Simulation summary

Task: estimate the BEEF-vdW result for Bi4S3OCl4 in P3m1, no. 156 (remark: doubtful).
Answer: electron effective mass 0.78 m_e

Task: estimate the r²SCAN+rVV10 result for Sn6SiS6O2 in Imm2, no. 44.
Answer: electron effective mass 0.49 m_e

Task: estimate the r²SCAN result for Ga3AlSr2S4Se4 in Pm, no. 6.
Answer: electron effective mass 0.50 m_e

Task: estimate the PBEsol result for LuLiSSe in R-3m.
Answer: electron effective mass 0.70 m_e

Task: estimate the PBEsol result for Cd3MgSSe3 in R3m, no. 160.
Answer: electron effective mass 0.10 m_e

Q: What does LDA give for RbMg4SbBi2 in P4/mmm (remark: doubtful)?
A: The electron effective mass is 0.35 m_e.

Q: What does AM05 give for NaCsO in P4/nmm, no. 129?
A: The electron effective mass is 0.35 m_e.

Q: What does r²SCAN give for Lu2Li2STe3 in C2, no. 5?
A: The electron effective mass is 0.77 m_e.